First-principles data

At the LDA level, the (11$\bar{2}$0) KScO$_{2}$ surface (R$\bar{3}$m) (4.8 Å slab) shows a surface energy of 1.47 J/m².
According to revTPSS, CSi3 (P2/m) has a calculated band gap of 0.00 eV.
At the PET-MAD-S 1.6 (machine-learned potential) level, the (110) Ti$_{2}$GaAl surface (Pmmm) (4.6 Å slab) shows a surface energy of 1.86 J/m².
At the PET-OMat-S (machine-learned potential) level, Sn3Ge3N8 (P-6) shows a formation energy of 0.12 eV per atom.
According to rVV10, arsenic on the silicon site (site 7 of 7) in Sn$_{3}$Si$_{7}$ (R3m) (4.76% As substitution) has a density of states within about 0.4 eV of the Fermi level of 0.129 states/eV per atom.
According to LDA, a neutral oxygen-site vacancy (3-fold site) in a sheet of PdSeO$_{3}$ (vs. pure elements, 20 atoms/cell) (remark: doubtful: it includes the strain energy of another functional's geometry) has a formation energy of 2.74 eV.
At the WC level, the (110) cubic GaP surface (7.8 Å slab) shows an ionization potential of 5.38 eV. When it is measured, the ionisation energy is 5.98 eV (single crystal, (110) face, 1x1 surface).
According to PBE, a neutral nitrogen-site vacancy (next to 1 Al and 3 In) in In$_{3}$GaAl$_{2}$N$_{6}$ (P3m1) (vs. pure elements, 36 atoms/cell) has a formation energy of 1.59 eV.
According to PBEsol, a thin (110)-oriented layer of BN (≈8 Å thick, B → Al substitution at the outermost B sites) has an electron affinity of 2.80 eV.
According to LDA, a neutral sulfur-site vacancy (next to 3 W) in WMoS$_{2}$Te$_{2}$ (P3m1) (vs. pure elements, 24 atoms/cell) (remark: doubtful: it includes the strain energy of another functional's geometry) has a formation energy of 3.96 eV.
According to rigid-ion Morse (force field), ZrSnO$_{4}$ (Cmmm) has a volume of 12.4 Å³ per atom.
According to PBEsol, the (100) β-NaFeO2-type ZnGeN$_{2}$ surface (10.9 Å slab) has an electron affinity of 4.42 eV.
At the PBEsol level, the (110) NaC surface (I4$_{1}$/acd) (11.8 Å slab) shows a calculated smallest direct gap of 3.103 eV.
According to r²SCAN, Ga$_{3}$Al$_{3}$As$_{4}$P$_{2}$ (P1) has a density of 4.103 g/cm³, a mean distance to the nearest neighbour of 2.399 Å, a lattice constant a of 6.861 Å, a lattice constant b of 6.862 Å, a lattice constant c of 6.862 Å and a mean distance from As to its 4 nearest neighbours of 2.451 Å.
At the PBEsol level, neutral carbon at an interstitial site in rock-salt ScN (supercell size: 54 atoms) shows a net spin moment of the cell of 0.003 μB and a largest spin moment on one atom of 0.000 μB.
At the WC level, the (100) LaMnRuSi$_{2}$ surface (I$\bar{4}$m2) (4.1 Å slab) shows a net magnetic moment of 0.70 μB per atom.
At the PBEsol level, Fe substituting for Ir in TaIrSi (Pnma) (1 in 8) shows a lattice constant a of 6.342 Å, a lattice constant b of 3.772 Å, a lattice constant c of 7.220 Å, a mean distance from the doped site to its 4 nearest neighbours of 2.328 Å and a change in volume per atom of -1.215 %.
At the mBJ level, La$_{2}$Sc$_{8}$AlInN$_{12}$ (C2/m) shows a hole mass (harmonic mean over directions) of 0.624 m_e.
At the PET-MAD-S 1.6 (machine-learned potential) level, TlZn3 (Immm) shows a highest zone-centre vibration of the computed cell of 179.3 cm⁻¹.
At the PBE+D3(BJ) level, Pb substituting for Cu in CuHFCl (R3m) (under -1% of biaxial strain in the (0001) plane (on the ordered crystal's own axes), 1 in 8) (remark: doubtful: the moment doesn't fit the electron count, so bands are partly filled on this k-mesh) shows a net spin moment of the cell of 0.778 μB and a largest spin moment on one atom of 0.121 μB.
At the LDA level, the (11-20) surface of SiGe (P3m1) (8.0 Å film, hydrogen-capped) shows a surface energy relative to the bulk and H2 molecules of 0.179 J/m².
At the PBE level, RhIrO4 (Cmmm) shows a bulk modulus of 250 GPa.
At the r²SCAN level, nitrogen on the oxygen site (4-fold site) in InAlO$_{3}$ (P6$_{3}$/mmc) (1 out of 18) shows a substitution energy of 5.60 eV.
At the HSE06@PBE level, the (110) surface of ZrSiO4 (F-43m) (11.7 Å film) shows an ionization potential of 6.82 eV.
According to PBEsol, cesium on the silver site in B1 AgCl (1 out of 16) has a mean distance from the doped site to its 6 nearest neighbours of 3.380 Å and a change in volume per atom of 9.565 %.
According to PBE, Sn$_{3}$CGe$_{2}$ (P3m1) (remark: doubtful) has a density of states within about 0.2 eV of the Fermi level of 0.126 states/eV per atom.
At the PBE level, the (010) loellingite FeAs$_{2}$ surface (11.7 Å slab) (remark: doubtful) shows a surface energy of 1.30 J/m².
According to r²SCAN, the (110) zinc-blende InSb surface (7.0 Å slab) has a mean distance to the nearest neighbour of 2.836 Å, a distance between the film's outermost nuclei of 5.179 Å and a shortest distance between two atoms of 2.823 Å.
At the PBEsol level, Ga$_{2}$PSb (Cm) shows a volume of 24.2 Å³ per atom.
According to PBEsol, a (010) film of Li2Ga (about 9 Å thick, with Pd for the outermost Li) has a mean distance to the nearest neighbour of 2.532 Å, a height between the outermost atoms of 7.574 Å and a distance from a replaced site to the nearest atom of the rest of the film of 2.468 Å.
According to r²SCAN, the (010) WMo$_{2}$ surface (Fmmm) (6.7 Å slab) has a surface energy of 3.23 J/m².
According to GFN1-xTB (tight binding), tellurium on the selenium site (site 3 of 4) in NbMo$_{3}$Se$_{8}$ (Pmm2) (1 out of 16) has a density of states within about 0.4 eV of the Fermi level of 0.320 states/eV per atom.